{"formula": "amorphous InGaZnO4 (cooled at 3 K/ps)", "case": "O atom (bonded to 2 In and 1 Zn at 1.93 to 2.14 Å), defect-free, quenched sample 5", "xc": "r²SCAN with semicore states", "remark": "such values missed their lab check; a learned potential made the glass", "NQCC C_Q for ¹⁷O [MHz]": 4.24}